According to AMSET (r2SCAN's bands fitted to HSE06's, with spin-orbit coupling), MoSeS [P63mc] (temperature: 300, bands: hse06, carriers: holes, doping: 19) has a rate at which polar phonons scatter holes in the pure crystal at 300 K of 1.8 per ps and a Seebeck coefficient with 10¹⁹ holes per cm³ at 300 K by AMSET of 300 μV/K.
At the AMSET (r2SCAN's bands fitted to HSE06's, with spin-orbit coupling) level, 3R-CuAlO2 (temperature: 300, bands: hse06, carriers: holes, doping: 19) shows a rate at which polar phonons scatter holes in the pure crystal at 300 K of 23.4 per ps.
At the AMSET without the carriers' screening of phonons (r2SCAN's bands fitted to HSE06's, with spin-orbit coupling) level, LaInH6 [R-3] (temperature: 300, bands: hse06, carriers: holes, doping: 19) shows a rate at which polar phonons scatter holes in the pure crystal at 300 K of 8.0 per ps.
At the AMSET (r2SCAN's bands fitted to HSE06's, with spin-orbit coupling) level, Pd2ICl3 [P1] (temperature: 300, bands: hse06, carriers: holes, doping: 19) shows a rate at which polar phonons scatter holes in the pure crystal at 300 K of 23.9 per ps and a Seebeck coefficient with 10¹⁹ holes per cm³ at 300 K by AMSET of 367 μV/K.